Computed values

[rSCAN] hexagonal Nb4VC2N3 (space group P-6m2): theoretical band gap = 0.00 eV
[PET-OMAD-S (machine-learned potential)] monoclinic ordered Ge0.5Si4.5C (space group Pm): formation energy = 0.14 eV per atom